Calculated properties

We ran r²SCAN on BaCuAs (#194) and found that its magnetization M is 0.00 μ_B/atom.